According to harmonic transition-state theory on RPBE//rev-vdW-DF2, the reaction AlCl3* → AlCl2* + Cl* on Al-terminated θ-CuAl2(001) precovered with 15.7 Al per nm² (1.46 nm² cell) (remark: may be too fast, as any rise to the separated fragments isn't counted) has a log10(k1/s⁻¹), forward step, T = 200 °C of 10.8, a log10(k1/s⁻¹), forward step, T = 300 °C of 11.1, a log10(k1/s⁻¹), forward step, T = 400 °C of 11.4 and a log10 of the reactive sticking probability at 300 °C of 0.0. According to harmonic transition-state theory on optB88-vdW//rev-vdW-DF2, the reaction Ta(N(CH3)2)2* → Ta(N(CH3)2)* + N(CH3)2* on Al-terminated Al3Ta(110) (remark: the same calculation in rev-vdW-DF2 missed its lab check on barriers) has a log10(k1/s⁻¹), forward step, T = 200 °C of 2.6, a log10(k1/s⁻¹), forward step, T = 300 °C of 4.5, a log10(k1/s⁻¹), forward step, T = 400 °C of 5.9 and a log10 of the reverse rate constant in s⁻¹ at 300 °C, per site at unit coverages of 6.7. According to harmonic transition-state theory on optB88-vdW//rev-vdW-DF2, the reaction Ta(NH3)Cl* → Ta(NH2)Cl* + H* on N-terminated ε-TaN(10-11) (remark: the same calculation in rev-vdW-DF2 missed its lab check on barriers) has a log10(k1/s⁻¹), forward step, T = 200 °C of 7.2, a log10(k1/s⁻¹), forward step, T = 300 °C of 8.0, a log10(k1/s⁻¹), forward step, T = 400 °C of 8.6 and a log10 of the reverse rate constant in s⁻¹ at 300 °C, per site at unit coverages of -5.8. At the harmonic transition-state theory on RPBE//rev-vdW-DF2 level, the reaction SiI* → I* + Si* on Si-terminated ZrSi2(021) (axes c < a < b) shows a log10(k1/s⁻¹), forward step, T = 200 °C of 5.6, a log10(k1/s⁻¹), forward step, T = 300 °C of 6.8, a log10(k1/s⁻¹), forward step, T = 400 °C of 7.6 and a log10 of the reverse rate constant in s⁻¹ at 300 °C, per site at unit coverages of 4.3. According to harmonic transition-state theory on r2SCAN+rVV10//rev-vdW-DF2, scission of surface-bound IrO(CH2CHCHCH2) into surface-bound IrO and CH2CHCHCH2 on Ir(111) (remark: the same calculation in rev-vdW-DF2 missed its lab check on barriers) has a log10(k1/s⁻¹), forward step, T = 200 °C of 7.7, a log10(k1/s⁻¹), forward step, T = 300 °C of 8.6, a log10(k1/s⁻¹), forward step, T = 400 °C of 9.2 and a log10 of the reverse rate constant in s⁻¹ at 300 °C, per site at unit coverages of 3.9. According to harmonic transition-state theory on optB88-vdW//rev-vdW-DF2, the reaction Mo((CH3)3CN)2(N(CH3)2)2* → Mo((CH3)3CN)2(N(CH3)2)* + N(CH3)2* on Mo(110) precovered with 1.7 N(CH3)2 per nm² (1.75 nm² cell) (remark: the same calculation in rev-vdW-DF2 missed its lab check on clean surfaces' barriers; may be too fast, as any rise to the separated fragments isn't counted) has a log10(k1/s⁻¹), forward step, T = 200 °C of 10.6, a log10(k1/s⁻¹), forward step, T = 300 °C of 11.1, a log10(k1/s⁻¹), forward step, T = 400 °C of 11.4 and a decadic logarithm of the reactive sticking coefficient at 300 °C in the absence of blocking by the layer of 0.0. According to harmonic transition-state theory on rev-vdW-DF2, the reaction Ti(CH3CH(CH2)CH3)(N(CH3)2)2Cl* → Ti(N(CH3)2)2Cl* + CH3CH(CH2)CH3* on Al-terminated γ-TiAl(110) (remark: this method missed its lab check on barriers; the program warned about an electronic state) has a log10(k1/s⁻¹), forward step, T = 200 °C of 8.7, a log10(k1/s⁻¹), forward step, T = 300 °C of 9.5, a log10(k1/s⁻¹), forward step, T = 400 °C of 10.1 and a log10 of the reverse rate constant in s⁻¹ at 300 °C, per site at unit coverages of 4.5. According to harmonic transition-state theory on optB88-vdW//rev-vdW-DF2, the reaction Cu(CF3C(O)CC(CF3)O)(hfac)* → Cu(hfac)* + CF3C(O)CC(CF3)O* on Cu(111) (hfac: hexafluoroacetylacetonate) (remark: the same calculation in rev-vdW-DF2 missed its lab check on barriers; the saddle has no imaginary mode on a rigid slab) has a log10(k1/s⁻¹), forward step, T = 200 °C of 10.7, a log10(k1/s⁻¹), forward step, T = 300 °C of 10.9, a log10(k1/s⁻¹), forward step, T = 400 °C of 11.1 and a log10 of the reverse rate constant in s⁻¹ at 300 °C, per site at unit coverages of 12.4. According to harmonic transition-state theory on RPBE//rev-vdW-DF2, the reaction AlF* + H* → Al* + HF* on Al-terminated Al3Ti(110) (remark: a lower path, on which other bonds change too, may exist) has a base-10 logarithm of the per-site forward rate constant in s⁻¹ at 200 °C and unit coverages of -7.7, a base-10 logarithm of the per-site forward rate constant in s⁻¹ at 300 °C and unit coverages of -4.1, a base-10 logarithm of the per-site forward rate constant in s⁻¹ at 400 °C and unit coverages of -1.5 and a log10 of the reverse rate constant in s⁻¹ at 300 °C, per site at unit coverages of 7.6. According to harmonic transition-state theory on RPBE//rev-vdW-DF2, the elementary step CHCHCCHC* + O* → CCHCCHC* + OH* on Ni(111) has a base-10 logarithm of the per-site forward rate constant in s⁻¹ at 200 °C and unit coverages of -2.4, a base-10 logarithm of the per-site forward rate constant in s⁻¹ at 300 °C and unit coverages of 0.3, a base-10 logarithm of the per-site forward rate constant in s⁻¹ at 400 °C and unit coverages of 2.3 and a log10 of the reverse rate constant in s⁻¹ at 300 °C, per site at unit coverages of 3.4. At the harmonic transition-state theory on r2SCAN+rVV10//rev-vdW-DF2 level, the reaction Ni(CH2CHCH2)(Cp)* → Ni(Cp)* + CH2CHCH2* on Al/Ni-terminated NiAl(110) precovered with 12.8 Al per nm² (lateral cell area: 0.94 nm²) (remark: the same calculation in rev-vdW-DF2 missed its lab check on clean surfaces' barriers; DFT didn't follow the whole path; may be too fast, as any rise to the separated fragments isn't counted) shows a log10(k1/s⁻¹), forward step, T = 200 °C of 8.0, a log10(k1/s⁻¹), forward step, T = 300 °C of 8.9, a log10(k1/s⁻¹), forward step, T = 400 °C of 9.6 and a log10 of the reactive sticking probability at 300 °C of -2.0. At the harmonic transition-state theory on optB88-vdW//rev-vdW-DF2 level, the dissociation of adsorbed HF into adsorbed F and H on Rh(111) with 11.9 preadsorbed O atoms per nm² (lateral cell area: 1.01 nm²) (remark: the same calculation in rev-vdW-DF2 missed its lab check on clean surfaces' barriers) shows a log10(k1/s⁻¹), forward step, T = 200 °C of 0.8, a log10(k1/s⁻¹), forward step, T = 300 °C of 2.6, a log10(k1/s⁻¹), forward step, T = 400 °C of 4.0, a log10 of the reverse rate constant in s⁻¹ at 300 °C, per site at unit coverages of 9.7 and a decadic logarithm of the reactive sticking coefficient at 300 °C in the absence of blocking by the layer of -9.8.